formula; symmetry; system; method; volume [Å³ per atom]
VNb₂N₃; Immm; at a pressure of 4.5 GPa; PET-OMat-S (machine-learned potential); 10.2